First-principles data

Task: estimate the HSE06 on r²SCAN+rVV10 geometries result for non-polar orthorhombic (Pbcn) Hf0.5Zr0.5O2 with Ti on 6.25% of the cation sites (clamped to the polar phase's (111) plane at +3% biaxial strain, in its own lowest orientation, one quasi-random Hf15Zr15Ti2O64 cell) (remark: not checked against measurements).
Answer: highest occupied energy level vs. that of the ferroelectric Pca2_1 film, aligned on the anions -0.22 eV and conduction-band-minimum shift from the polar Pca21 film's value, anion-aligned 0.21 eV